Calculated properties

r²SCAN ΔSCF on r²SCAN+rVV10 geometries gives a surface Ru atom (bonded to O and 9 Ru, and to Cl of the adsorbate; 1.1 Å below the adsorbate-free surface's top heavy atom; one of 2 alike) beside reacted MoCl5 (split into Cl4Mo (on Ru) and Cl (on Ru)) on Ru(0001), with a quarter layer of O in hcp hollows (2×2) (coverage 0.99 per nm²) (remark: its lab check passed, but had no case like this; other products may be lower) an E_B(Ru 3d5/2) (E_F = 0, calibrated to one experimental line) of 280.19 eV, a ruthenium 3d5/2 core-electron binding energy shift (ΔCEBE) from the same level in the substrate of 0.19 eV, an initial-state component of the Ru 3d5/2 binding energy shift with respect to the substrate line of 0.24 eV and a final-state relaxation term in BE(Ru 3d5/2) − BE(substrate Ru 3d5/2) of -0.05 eV.
PBEsol ΔSCF on r²SCAN+rVV10 geometries gives a surface Ru atom (bonded to 6 Al and 4 Ru, and to Mg of the adsorbate; level with the adsorbate-free surface's top heavy atom; one of 2 alike) beside reacted MgCp2 (split into C5H5Mg (on Al and Ru) and C5H5 (on Ru)) on clean (110) surface of RuAl (θ = 1.00 nm⁻²) (remark: its lab check passed, but had no case like this; its calibration, in a metal, may not carry over; other products may be lower) an E_B(Ru 3d5/2) (E_F = 0, calibrated to one experimental line) of 278.55 eV.